First-principles data

Zn2SSe (space group No. 115) by HSE06@PBE -> calculated energy band gap 2.5 eV
Mo4Se5S3 (space group No. 8) by HSE06@PBE -> calculated energy band gap 1.3 eV
Pb3HfTi2O9 (space group Cmmm), at 12 GPa by RPBE -> calculated energy band gap 2.1 eV
rock-salt rubidium bromide by PBEsol -> calculated energy band gap 4.2 eV [experiment: band gap 7.4 eV (rocksalt)]
platinum ditelluride, 2D slab, uniaxial strain εxx = +2.25%, x ∥ shortest lattice vector by r2SCAN -> calculated energy band gap 0.8 eV
KFeSe2 (space group No. 15), (001) biaxial strain, ε = +3% by PBE (remark: not the ground state) -> calculated energy band gap 0.0 eV
In4HfZrSi2O14 (space group No. 8), lattice parameters set to Y4HfZrSi2O14 values by HSEsol -> calculated energy band gap 4.2 eV
ZrSn2 (space group No. 70) by LDA -> calculated energy band gap 0.0 eV
rock-salt AlP (space group Fm-3m) by SCAN -> calculated energy band gap 0.0 eV [experiment: AlP (phase not stated): band gap 2.45 eV (approximate)]
orthorhombic CaCl2 (space group Pnnm), +2.4% biaxial strain in the (010) plane by GW (G0W0@PBE) -> calculated energy band gap 8.1 eV [experiment: unstrained CaCl2 (Pnnm): band gap 10.5 eV (single crystal, XPS and quantum yield)]
lanthanum yttriate (space group No. 156) by rSCAN -> calculated energy band gap 4.4 eV
galena (lead monosulfide) by GW (G0W0@PBE) -> calculated energy band gap 0.7 eV [experiment: band gap 0.42 eV (NaCl type, 300 K, direct)]
Ga3PAs2 (space group No. 186) by PBE -> calculated energy band gap 0.5 eV
PdAuSn4Sb4 (space group C222), +2.4% uniaxial strain along [010] by PBEsol -> calculated energy band gap 0.0 eV
SnGe4Se5 (space group No. 139) by PBE+SOC -> calculated energy band gap 0.0 eV
Cu8SbAs3 (space group No. 38) by LDA -> calculated energy band gap 0.0 eV